At the PBE level, the (10-10) surface plane of hexagonal MgZnSe2 (magnesium zinc selenide) (P6_3mc) (3.6 Å film) shows a computed band gap of 2.5 eV.

According to HSE06, the point defect Si_C in a sheet of carbon (3.12% Si) (remark: doubtful) has an electron affinity of 4.4 eV.

At the rVV10 level, an ultrathin sheet of monoclinic HfTaSe2Te2 (Pm) (2 layers) shows a density of states within about 0.2 eV of the Fermi level of 0.499 states/eV per atom.

At the PET-MAD-S 1.6 (machine-learned potential) level, the (10-10) β-copper(I) chloride surface (13.2 Å film) shows a surface energy of 0.0 J/m2.

At the LDA level, trigonal niobium disilicide (P3_112) shows a density of states within about 0.4 eV of the Fermi level of 0.327 states/eV per atom.

According to PBEsol, the point defect As_Ga^× in rhombohedral GaAlAsSb (R3m) (28-atom cell) has a computed gap between filled and empty levels of 0.164 eV.

According to LDA, TaNiAl2 (I-4m2) has a lattice constant a of 3.742 Å, a lattice constant c of 7.985 Å, a density of 8.720 g/cm³, a mean distance to the nearest neighbour of 2.646 Å and a shortest distance between two atoms of 2.646 Å.

According to PBEsol, Ti4TaSiGe6 (P2) has a density of 7.427 g/cm³, a mean distance to the nearest neighbour of 2.629 Å, a lattice constant a of 4.977 Å, a lattice constant b of 8.441 Å, a lattice constant c of 5.068 Å and a β of the conventional cell of 118.6 °.

According to SevenNet-l3i5 (machine-learned potential), AlIn3O6 (R3) has a transverse speed of sound in a polycrystal of 3.319 km/s and an elastic Debye temperature of 483.4 K.

At the PBE level, the point defect Al_Cd (next to 6 Se) in trigonal Cd3SSe2 (P-3m1) (1 in 12) shows a lattice constant a of 3.977 Å, a lattice constant c of 9.739 Å, a mean distance from the doped site to its 6 nearest neighbours of 2.680 Å and a change in volume per atom of -1.278 %.

According to PET-OMat-S (machine-learned potential), the point defect Ga_Si in rhombohedral Mg2GeSiO6 (R3) (1 in 4) has a substitution energy of 3.8 eV.

At the AM05 level, the (110) surface of L10 FeNi (P4/mmm) (5.2 Å film) shows a surface energy of 3.0 J/m2.

According to PBE, monoclinic Ni3P2Cl2 (C2/m) has a volume of 15 Å³/atom.

According to HSE06@PBE, the point defect Na_Li (site 1 of 2) in rhombohedral Li2TaNbO6 (lithium tantalum niobium oxide) (R3) (1 in 8) has a computed widest gap near the Fermi level of 5.328 eV and a computed gap between filled and empty levels of 5.328 eV.

According to r2SCAN, the (001) cubic nickel diarsenide surface (8.7 Å film) has a work function of 5.0 eV.

According to PET-OMat-S (machine-learned potential), P substituting for S (site 2 of 4) in a sheet of Sn3S4Se2 (1 in 12) has a substitution energy of 1.7 eV.

At the PBE level, SnGe3Se2Te2 (Pm) shows a mean electron mass of 0.24 m_e.

According to PET-MAD-S 1.6+D3(BJ) (machine-learned potential), an ultrathin sheet of monoclinic HfPtSe4 (hafnium platinum selenide) (C2/m) (2 layers) has a cleavage energy of 0.4 J/m2.

According to PBEsol, monoclinic PdSeS (P2_1/c) has a lattice constant a of 5.676 Å.

At the PBE level, the point defect V_Al^× in rhombohedral BiFe2AlO6 (bismuth iron aluminum oxide) (R3) (40-atom cell) shows a mean outward shift of the defect site's first shell of neighbours of 0.294 Å and a largest shift of a host atom of 0.449 Å.

At the PBE+D3(BJ) level, rhombohedral GaSbTe3 (R3m) shows a volume of 29 Å³/atom.

According to r2SCAN, orthorhombic cadmium indium sulfide (Ama2) has a lattice constant a of 8.076 Å, a lattice constant b of 8.087 Å and a lattice constant c of 11.26 Å.

According to PBE, B19 TiPt (Pmma) has a density of states within about 0.4 eV of the Fermi level of 1.037 states/eV per atom.

At the PBE level, the (11-20) surface of ScAlN2 (P3m1) (10.0 Å film) shows an electron affinity of 2.1 eV.